| crystal | case | theory | remark | result |
|---|---|---|---|---|
| the reaction SiI3N(C(CH3)(NCH3))(CH3)* → SiI2N(C(CH3)(NCH3))(CH3)* + I* on Ru/Si-terminated CsCl-type RuSi(110) | - | rev-vdW-DF2 | this method missed its lab check | apparent activation energy relative to the gas-phase reactant -1.06 eV |
| BCl$_{3}$(ads) → BCl$_{2}$(ads) + Cl(ads) on Mo(321) at a B precoverage of 23.4 nm⁻² | surface cell area 1.11 nm² | RPBE//rev-vdW-DF2 | the layer has a lower arrangement that the search missed; the saddle has no imaginary mode on a rigid slab; the surface itself rearranges; counts from the reactant's rearranged layer | apparent activation energy relative to the gas-phase reactant 0.26 eV |
| reaction Ir(EtCp)(chd)* → Ir(cyclo[C(CHCH3)CHCHCHCH])(chd)* + H* on Ir(111) precovered with 7.4 O per nm² | 1.61 nm² cell, chd: 1,3-cyclohexadiene | r2SCAN+rVV10//rev-vdW-DF2 | the same calculation in rev-vdW-DF2 missed its lab check on clean surfaces' barriers; the barrier may be too high, as the path starts above the reactants' lowest state; any barrier to entering the layer is left out | apparent activation energy relative to the gas-phase reactant -0.54 eV |
| reaction Ni(iPr-amd)2* → Ni(CH3CH(CH2)NC(CH3)NCH(CH3)CH3)(iPr-amd)* + H* on Al/Ni-terminated NiAl(110) precovered with 2.4 CH3 per nm² | 1.64 nm² cell, iPr-amd: N,N'-diisopropylacetamidinate | rev-vdW-DF2 | this method missed its lab check on clean surfaces' barriers; any barrier to entering the layer is left out | apparent activation energy relative to the gas-phase reactant -0.33 eV |
| HCOOH(ads) → HCOO(ads) + H(ads) on Ru(0001) at a PhEt precoverage of 1.3 nm⁻² | 1.59 nm² cell, PhEt: ethylbenzene | RPBE//rev-vdW-DF2 | any barrier to entering the layer is left out | apparent activation energy relative to the gas-phase reactant 0.30 eV |
| reaction Rh(acac)(cod)* → Rh(cyclo[CH2CH2CHCHCH2CHCHCH])(acac)* + H* on Rh(111) precovered with 5.7 NH per nm² | 1.57 nm² cell, acac: acetylacetonate, cod: 1,5-cyclooctadiene | RPBE//rev-vdW-DF2 | - | apparent activation energy relative to the gas-phase reactant 4.23 eV |
| cleavage of chlorine from surface-bound SiClF$_{3}$, with SiF$_{3}$ and Cl both staying adsorbed, on C54-TiSi$_{2}$(111) terminated by silicon | - | RPBE//rev-vdW-DF2 | - | apparent activation energy relative to the gas-phase reactant 1.07 eV |
| AlH(CH$_{3}$)Cl* → AlHCl* + CH$_{3}$* on Al/Ir-terminated IrAl(110) | - | optB88-vdW//rev-vdW-DF2 | the same calculation in rev-vdW-DF2 missed its lab check | apparent activation energy relative to the gas-phase reactant -2.12 eV |
| the reaction SiCl3F* → SiCl2F* + Cl* on Si-terminated Mo3Si(110) | - | RPBE//rev-vdW-DF2 | DFT didn't follow the whole path | apparent activation energy relative to the gas-phase reactant 0.84 eV |
| Me-amd* + SiH$_{3}$* formation from SiH$_{3}$N(C(CH$_{3}$)(NCH$_{3}$))(CH$_{3}$)* on (111)-oriented, Si-terminated CoSi$_{2}$ | Me-amd: N,N'-dimethylacetamidinate | RPBE//rev-vdW-DF2 | - | apparent activation energy relative to the gas-phase reactant 1.31 eV |
| the reaction AlHI2* → AlHI* + I* on Al/Co-terminated CoAl(110) | - | r2SCAN+rVV10//rev-vdW-DF2 | the same calculation in rev-vdW-DF2 missed its lab check; the barrier may be too low, as DFT didn't follow the whole path; the slab's lower magnetic state isn't used | apparent activation energy relative to the gas-phase reactant -3.58 eV |
| the reaction AlCpI2* → AlI2* + (Cp)* on Al-terminated θ-CuAl2(001) | - | RPBE//rev-vdW-DF2 | - | apparent activation energy relative to the gas-phase reactant -0.27 eV |
| reaction NiCp2* → Ni(cyclo[CCHCHCHCH])(Cp)* + H* on Ni/Si-terminated NiSi(111) precovered with 1.3 (Cp) per nm² | surface cell area 1.54 nm² | r2SCAN+rVV10//rev-vdW-DF2 | the same calculation in rev-vdW-DF2 missed its lab check on clean surfaces' barriers; any barrier to entering the layer is left out | apparent activation energy relative to the gas-phase reactant -0.68 eV |
| breakup of adsorbed SiI$_{3}$N(C(CH$_{3}$)(NCH(CH$_{3}$)$_{2}$))(CH(CH$_{3}$)$_{2}$) into surface-bound iPr-amd and SiI$_{3}$ fragments on the Ni-terminated δ-Ni$_{2}$Si(100) slab (bulk axes b < a < c) | iPr-amd: N,N'-diisopropylacetamidinate | RPBE//rev-vdW-DF2 | the path may rise further; only an estimate, as no saddle converged; further bonds break past the saddle | apparent activation energy relative to the gas-phase reactant 0.61 eV |
| MoO$_{2}$Cl$_{2}$(a) → MoO$_{2}$Cl(a) + Cl(a) on Si-terminated t-MoSi$_{2}$(112) predosed to a coverage of 12.1 O atoms/nm² | surface cell area 1.24 nm² | r2SCAN+rVV10//rev-vdW-DF2 | the same calculation in rev-vdW-DF2 missed its lab check on clean surfaces' barriers; the layer has a lower arrangement that the search missed; the saddle has no imaginary mode on a rigid slab; the surface itself rearranges; the layer rearranges into a higher form than its reference, and a lower one may exist; may include a further rebuilding of the surface; DFT didn't follow the whole path | apparent activation energy relative to the gas-phase reactant 0.31 eV |
| reaction AlH3(N(CH3)3)* → AlH2(N(CH3)3)* + H* on Al-terminated RuAl(100) precovered with 22.3 Ru per nm² | surface cell area 1.07 nm² | RPBE//rev-vdW-DF2 | the layer is metastable | apparent activation energy relative to the gas-phase reactant -4.32 eV; ΔE$_{TS}$ relative to the clean surface (gas-phase reference for both) -3.88 eV |
| AlH$_{2}$Br* ⟶ AlHBr* + H* at the Al-terminated (110) facet of γ-phase TiAl | - | optB88-vdW//rev-vdW-DF2 | the same calculation in rev-vdW-DF2 missed its lab check | apparent activation energy relative to the gas-phase reactant -1.94 eV |
| the reaction Ta((CH3)3CN)(N(CH3)2)3* → Ta((CH3)3CN)(CH3NCH2)(N(CH3)2)2* + H* on Al-terminated Al3Ta(110) precovered with 15.1 H per nm² | 1.86 nm² cell | RPBE//rev-vdW-DF2 | - | apparent activation energy relative to the gas-phase reactant 2.75 eV |
| IrSi(011) surface reaction SiCl$_{3}$OC(CH$_{3}$)(CHC(CH$_{3}$)(O)) → SiCl$_{2}$OC(CH$_{3}$)(CHC(CH$_{3}$)(O)) + Cl (all species adsorbed, Si termination, axes b < a < c) | - | rev-vdW-DF2 | this method missed its lab check | apparent activation energy relative to the gas-phase reactant -1.40 eV |